First-principles data

Pb1 S5 Sr4 (100) (space group I4/mmm, #139) (thickness t = 6.3 Å) was studied in r2SCAN+rVV10, where its surface energy equals 1.1 J/m2.

Within DFT (PBEsol), Pd4 Pt1 Rh1 (001) (space group C2/m, #12) (thickness t = 4.2 Å) is found to have a surface energy of 1.9 J/m2.

Within hybrid DFT (HSE06), the (110) surface of MgLa3Al2 (space group P4/mmm) (10.6 Å film) (remark: doubtful: it includes the strain energy of another functional's geometry) is found to have a surface energy of 0.9 J/m2.

Within DFT (PBEsol), the (11-20) surface of YAu2In (space group P63/mmc) (9.4 Å film) is found to have a surface energy of 1.2 J/m2.

Within DFT (r2SCAN), the (11-20) surface of AgBr3 (space group R-3m) (8.4 Å film) is found to have a surface energy of 0.1 J/m2.

Within DFT (PBEsol), orthorhombic NiGe (001) (space group Pnma, #62) (thickness t = 5.7 Å) is found to have a surface energy of 1.6 J/m2.

The (100) surface of CsNaTe (space group P4/nmm) (10.5 Å film) was studied in DFT (r2SCAN), where its surface energy equals 0.3 J/m2.

Within SevenNet-l3i5 (machine-learned potential), Ir1 Ni2 Sb6 (10-11) (space group P-31m, #162) (thickness t = 11.3 Å) is found to have a surface energy of 0.7 J/m2.

Ca1 N1 O2 Ta1 (100) (space group I4/mcm, #140) (thickness t = 10.9 Å) was studied in MACE-MPA-0 (machine-learned potential), where its surface energy equals 1.0 J/m2.

The (001) surface of Na4SnSe4 (space group P-421c) (10.9 Å film) was studied in WC (remark: doubtful: it includes the strain energy of another functional's geometry), where its surface energy equals 0.4 J/m2.

Mo1 Ta1 W4 (11-20) (space group P-3m1, #164) (thickness t = 11.2 Å) was studied in DFT (r2SCAN), where its surface energy equals 3.4 J/m2.

C1 N2 Zn1 (10-10) (space group R-3m, #166) (thickness t = 9.3 Å) was studied in DFT (r2SCAN), where its surface energy equals 0.9 J/m2.